Simulation summary

[ωB97X-D3(BJ)] the reactant complex of the gas-phase ligand exchange BHCl2 + AlH3 → BH2Cl + AlH2Cl, singlet: B–Cl separation for the bond that undergoes scission in the reaction = 1.79 Å, Mayer bond order of the reaction's scissile B–Cl bond = 1.24, Al–H separation for the bond that undergoes scission in the reaction = 1.75 Å, Mayer bond order of the reaction's scissile Al–H bond = 0.42, r(B–H) for the bond made in the reaction = 1.30 Å, B-H MBO (bond formed on reaction) = 0.52